{"compound": "2H-tungsten disulfide", "system": "K at an interstitial site", "method": "DD-RSH-CAM", "distance between K and its nearest neighbor S in the +1 charge state [Å]": 2.65}
{"compound": "molybdenite (molybdenum disulphide)", "space_group": "No. 194", "system": "K at an interstitial site", "method": "HSE06", "distance between K and its nearest neighbor S in the +1 charge state [Å]": 2.65}